We ran r2SCAN on FeRu$_{3}$ (I4/mmm, No. 139) (remark: not the ground state) and found that its volume per atom is 13.2 A^3/atom. When RhSn2 (Fm-3m) is calculated with PBEsol (remark: without LO-TO splitting), the maximum zone-center phonon frequency (no LO-TO splitting) is 163 cm⁻¹. When Ba$_{4}$ZnCd (P4/nmm, No. 129) is calculated with PBEsol, the unit-cell parameter a is 4.126 Å, the lattice parameter c is 29.37 Å, the mass density is 4.829 g/cc and the ⟨d$_{NN}$⟩ is 3.486 Å. When UAsSb (P4/nmm, No. 129) is calculated with mBEEF, the DOS near E$_{F}$ (about ±0.4 eV) is 1.828 states/eV per atom and the maximum spin magnetic moment on a single atom is 2.077 μB. We ran PBEsol on Au2In4Pb (I4mm) and found that its DOS near E$_{F}$ (about ±0.2 eV) is 0.444 states/eV per atom. We ran PET-MAD-S 1.6 (machine-learned potential) on Ag2InAlS2TeSe (P1) and found that its bulk modulus is 51 GPa. When Cu2PtAl3 (P4/mmm) is calculated with HSE06, the E$_{form}$ is -0.51 eV per atom. When Sc2S2Se (Immm) (+4.5% shear strain between [001] and [100]) is calculated with HSE06, the conduction-band effective mass is 0.45 m0. We ran HSE06 on Cu2HfS2Se (C2/m) and found that its computed electronic band gap is 1.43 eV. When MnIrCuZn (F-43m) is calculated with PET-OMat-S (machine-learned potential) (remark: not the ground state), the lowest zone-centre optic mode frequency (negative when imaginary) is 128.8 cm⁻¹. We ran MACE-MPA-0 (machine-learned potential) on InNi$_{4}$ (Immm, No. 71) (remark: doubtful: it relaxed to a cell whose proportions differ from the given one's by over 8%) and found that its volume per atom is 12.7 A^3/atom. We ran PBEsol on MoMnFeZn (F-43m) (on the lattice of MoMnFeAl) and found that its bulk modulus is 241 GPa.